Crystal, Symmetry, Case, Functional, "Nearest-neighbour Co–Se distance, charge state 0 [angstrom]", Displacement of Co from the lattice site in charge state 0 [angstrom]
MgZn3Se4, P-43m, "Co on Zn's site, an ordered alloy", HSE06, 2.45, 0.00